When CuV₈O₂₀ in Pmm2 is calculated with r2SCAN (remark: the magnetic order is undecided), the largest atomic magnetic moment is 0.18 Bohr magnetons, the μ_0M is 0.03 T, the unsigned degree of spin polarisation at E_F is 98 % and the min(E_non-FM) − E_FM is 0.0 meV per magnetic atom. We ran r2SCAN on Tl₄O(CO₃) in Pc and found that its atomic volume is 21.1 Å³ per atom.